Computed values

TaPdGe (P63mc)
functional: PBEsol+DMFT
calculated band gap: 0.00 eV